{"compound": "Mo₃S₃SeTe₂", "space_group": "Cm", "method": "r2SCAN+rVV10", "electron effective mass [m₀]": 0.71}